Simulation summary

PBE+U run on GdNi2Ga9 [P6/mmm] finished: formation enthalpy = -0.25 eV/atom